Calculated properties

Calculations on the reaction CH2CHCHCH2* + O* → CH2CHCHCH* + OH* on Ru(10-11) with rev-vdW-DF2 (remark: this method missed its lab check) yield an E$_{act}$ vs. separately adsorbed reactants of 1.34 eV.
With r²SCAN+rVV10//rev-vdW-DF2, we obtain for the reaction CH3C(CH)CH2* + O* → CH3C(CH)CH* + OH* on Mo(321) (remark: the same calculation in rev-vdW-DF2 missed its lab check) an E$_{act}$ vs. separately adsorbed reactants of 1.09 eV.